With rev-vdW-DF2, we obtain for RuH(PF3)4 adsorbed on RuAl(110) exposing both Al and Ru atoms a largest Ru-P bond length inside the adsorbate of 2.48 Å, a largest F-P bond length inside the adsorbate of 1.78 Å and a d_Ru–H of the adsorbed species of 1.98 Å.